First-principles data

According to r²SCAN, ordered LaZnSi<sub>0.25</sub>Ge<sub>0.75</sub> (space group C2) (remark: doubtful: the cells may differ in a second way, such as a distortion that only some of them made, so their differences needn't come from the stated change) has an energy of mixing from LaZnSi and LaZnGe in the I-4m2 structure of -0.132 meV/atom.